Calculations on Mg at the Σ5 (310)[001] symmetric tilt grain boundary in fcc Al (substituting for Al 1.3 Å from the boundary plane, one solute atom per 1.01 nm²) with r2SCAN meta-GGA (remark: this method missed its lab check) yield a segregation energy from a substitutional site in bulk Al (negative if bound) of 0.11 eV.